DFT results

hexagonal La2O3 (space group P-3m1), Ta migration by the interstitial mechanism, path: the lowest for long-range travel within one plane, charge +2
functional: DFT (PBEsol)
remark: a rival form or path lies close; the supercell may bias an open shell's anisotropy; not checked against measurements
lowest principal value of the migration dipole tensor, P_saddle − ⟨P_ground⟩ with the ground state averaged over its orientations (positive when it dilates the lattice): 8.5 eV
middle eigenvalue of ΔP = P_saddle − ⟨P_ground state⟩, with ⟨ ⟩ the average over orientations (positive for lattice expansion): 11.2 eV
maximum eigenvalue of the elastic dipole difference P_saddle − ⟨Pgs⟩, with ⟨ ⟩ the average over orientations (positive = expansive): 14.2 eV

•N≡Ga3 dangling bond with an added H, near the interface of HfO₂ on GaN(0001), 1.2 Å deep in GaN, interface 2, N-face (000-1) GaN/HfO₂
functional: HISS
remark: one site in one model; a lower structure may be missing; not checked against measurements
binding energy Eb referenced to an isolated H atom, positive for a bound state, with the defect charge unchanged at 0: 4.73 eV
energy cost of removing the bound H as a free atom with the Fermi energy at the valence band edge Ev of GaN: 4.73 eV
energy gain on capture of a neutral H atom from vacuum (Fermi level at the centre of the GaN gap, positive if exothermic): 3.91 eV
H binding energy relative to the gas-phase atom (positive when bound, electron chemical potential at the GaN CBM): 1.88 eV

amorphous In-Ga-O with In:Ga = 1:5, Ga atom (bonded to 4 O; 3.56 Å from the defect) at an O vacancy (charge 0; the missing O was bonded to 1 In and 2 Ga; nearest metals Ga at 1.3 Å, Ga at 1.8 Å, In at 2.4 Å, Ga at 3.3 Å and Ga at 3.6 Å)
functional: HSE06 on r2SCAN geometries
remark: such values missed their lab check; a learned potential made the glass
⁷¹Ga quadrupole coupling C_Q (eQV_zz/h): -23.6 MHz

HfF₄(-111) surface, reaction Hf* + 4 F* + 2 CH4(g) → Hf vacancy + HfF2(CH3)2(g) + 2 HF(g) at a top Hf atom (originally bonded to 6 F), periodic surface cell, 1.78 nm² in area
functional: r2SCAN+rVV10
remark: this method missed its lab check on which materials etch
energy of the overall reaction per atom removed: 7.66 eV

zinc-blende ZnS (space group F-43m), vanadium incorporated on the Zn sublattice, most stable geometry for each charge state
functional: DD-r2SCAN
remark: not checked against measurements
(+1/0) defect level above the top of the valence band: 1.90 eV
pressure coefficient of ε(+1/0) − EV: 1 meV/GPa
pressure coefficient of the energy separation from the (+1/0) level up to the CBM: 61 meV/GPa

molybdenum disilicide (MoSi₂) (space group I4/mmm), free-standing (101) slab, 0.59 nm thick,, 6 atomic layers, Si termination top and bottom, bulk-truncated d12(Si–Mo) = 0.99 Å, ordered N adatoms (7.4 nm⁻²) on the top face only
functional: RPBE on rescaled r2SCAN geometries
remark: partly reconstructed from the ideal cut; functionals differ widely on its moments
maximum atomic magnetic moment: 0.00 Bohr magnetons

gaseous Ga2(tBu)4(CH5N2)2 in the saturated vapor over solid Ga2(tBu)4(CH5N2)2 (CH5N2 has SMILES C[N-]N), molecular crystal, space group P21/c, 2 formula units per primitive cell, hypothetical packing copied from the Al analogue, an ordered model of a disordered crystal
functional: PBE0-D4//rev-vdW-DF2
remark: the same calculation in rev-vdW-DF2 missed its lab check on differences between like compounds; melting and decomposition are ignored; this method overstates metal-organics' vapor pressures, on average over tenfold
gas-phase mole fraction at the 1 Torr saturation temperature: 1

wz-GaN alloyed with As at an anion fraction of 4.17%, Ga₄₈N₄₆As₂ cell at its equilibrium lattice parameters
functional: r2SCAN+rVV10
crystal density: 6.143 g/cm3
effective polar phonon frequency perpendicular to the c axis: 542 1/cm
effective frequency of polar phonons polarized along c: 511 1/cm

gas-phase formation of Ga(CH₃)₂Br and CH₄ from Ga(CH₃)₃ and HBr by protonolysis
functional: PBE0-D3(BJ)//ωB97X-D3(BJ)
remark: the same calculation in ωB97M-V missed its lab check on activation energies
H(TS) − H(separated reactants) at 298 K on the singlet (S = 0) surface: -2.1 kJ/mol

rearranged form of amorphous InGaZnO4 with OH, then modified (OH replaced by Br: 6.9 per nm²), recoil ejection of ZnBr from the surface, kick along the outward normal to the group ZnBr as a whole with ligands that it shared with its neighbours, which has 2 Zn-O, 1 Zn-Br, 1 Br-In and 1 Br-Zn bonds to the surface and whose Zn lies 1.66 Å below the highest atom, 1.16 nm² cell at 0 K
functional: DFT (r2SCAN)
remark: a learned potential made the glass
q(Zn) of the kicked atom (Bader partitioning, before recoil): 1.19 e
avg. Bader charge (bonded Br neighbors, pre-kick): -0.54 e
avg. Bader charge (bonded In neighbors, pre-kick): 1.70 e
avg. Bader charge (bonded O neighbors, pre-kick): -1.26 e
avg. Bader charge (bonded Zn neighbors, pre-kick): 1.22 e

formation of B* and Me-amd* from BN(C(CH₃)(NCH₃))(CH₃)* on the (0001) facet of Co, Me-amd: N,N'-dimethylacetamidinate
functional: harmonic transition-state theory on r2SCAN+rVV10//rev-vdW-DF2
remark: the same calculation in rev-vdW-DF2 missed its lab check on barriers
log10 of the forward rate constant in s⁻¹ at 200 °C: -6.2
log10 of the forward rate constant in s⁻¹ at 300 °C: -3.0
log10 of the forward rate constant in s⁻¹ at 400 °C: -0.7
lg(k_rev/s⁻¹) at 300 °C, site-normalised, unit coverages: 8.9

gallium nitride (GaN), Cd–F complex (Cd_Ga–Fᵢ), charge -1, spin 1/2, about C1 symmetry, nucleus: Ga with 4 N at 1.94 to 1.96 Å, 1.96 Å from the atom with the most spin
functional: DD-PBE0 on HSE06 geometries
⁶⁹Ga quadrupole coupling constant: 16.1 MHz
Voronoi spin population of the atom: -0.006 electrons